| Compound | Space group | Method | Remark | E_form [eV/atom] | experiment |
|---|---|---|---|---|---|
| Ti2Ir | I4/mmm | DFT (PBEsol) | - | -0.72 | - |
| monoclinic ordered PbSe₀.₈Te₀.₂ | C2/m | DFT (PBEsol) | - | -0.50 | - |
| trigonal K₃ClBr₂ | P3̄m1 | hybrid DFT (HSE06) | - | -1.98 | - |
| tetragonal As₃S₃O₂ | I4/mmm | r2SCAN+D3(BJ) | - | -0.35 | - |
| rhombohedral Rh₃La₂Ge | R3̄m | vdW-DF-cx | doubtful: it includes the strain energy of another functional's geometry | -0.84 | - |
| hexagonal CrN₂ | P6₃/mmc | RPA@r2SCAN | - | -0.22 | - |
| tetragonal RhTi₅ | P4/mmm | PET-OMAD-S (machine-learned potential) | - | -0.27 | - |
| tetragonal MgBa₂S₂Cl₂ | I4/mmm | DFT (r2SCAN) | - | -2.39 | - |
| orthorhombic MoW₂Si₆ | Fmmm | DFT (r2SCAN) | - | -0.37 | - |
| rhombohedral ZrTeHBr | R3m | vdW-DF3-opt1 | - | -1.15 | - |
| tetragonal Ga₂InSb₃ | I4̄m2 | PET-MAD-S 1.6+D3(BJ) (machine-learned potential) | - | -0.20 | - |
| cubic Ti₃MgC | Pm3̄m | TM | - | -0.38 | - |
| tetragonal ordered PbSe₀.₅Te₀.₅ | P4/nmm | MS-PBEl | - | -0.41 | - |
| tetragonal RuRbKSe₂Cl₄ | I4̄m2 | SCAN+rVV10 | - | -1.07 | - |
| monoclinic InNi₂F₈ | C2/m | hybrid DFT (HSE06) | not the ground state; doubtful: it includes the strain energy of another functional's geometry | -2.21 | - |
| cubic AlSc₃N | Pm3̄m | DFT-LDA | - | -1.28 | - |
| tetragonal CdK₂SiO₄ | I4̄ | MACE-MPA-0 (machine-learned potential) | doubtful: it relaxed to a cell whose proportions differ from the given one's by over 8% | -2.14 | - |
| orthorhombic ordered Ge₀.₇Si₀.₃ | Imm2 | AM05+SOC | doubtful: it includes the strain energy of another functional's geometry | 0.02 | - |
| scheelite-type VScO₄ | I4₁/a | DFT (r2SCAN) | - | -3.15 | - |
| triclinic ordered InBr₂.₅Cl₀.₅ | P1 | DFT-LDA | doubtful: it includes the strain energy of another functional's geometry | -1.15 | - |
| tetragonal Rh₅Ag₂ | I4/mmm | DFT (r2SCAN) | - | 0.09 | - |
| tetragonal AgNaC₂ | P4/mmm | DFT (PBEsol) | - | 0.49 | - |
| RhCoP | F-43m | rev-vdW-DF2 | - | -0.61 | - |
| triclinic ordered In₂Si₀.₅Ge₁.₅O₇ | P1 | MACE-MPA-0+D3(BJ) (machine-learned potential) | - | -2.00 | - |
| tetragonal NbMo₃N₄ | I4/mmm | r2SCAN+SOC | - | -0.36 | - |
| cubic TaAlBa₂O₆ | Fm3̄m | vdW-DF-cx | - | -3.44 | - |
| tetragonal ZnCuCa₂O₄ | P4/mmm | DFT (r2SCAN) | - | -1.95 | - |
| trigonal MnTe₂ | P3̄m1 | rVV10 | - | -0.17 | MnTe2 (Pa-3): formation enthalpy -125.6 kJ/mol |
| triclinic TaCsOBr₃Cl | P1 | DFT (PBEsol) | - | -1.77 | - |
| CaCdO2 | R-3m | DFT-LDA | - | -2.24 | - |
| tetragonal ZnLaMg₄ | P4/mmm | hybrid DFT (HSE06) | - | -0.07 | - |
| Cd2ZnSSe2 | Imm2 | AM05 | - | -0.59 | - |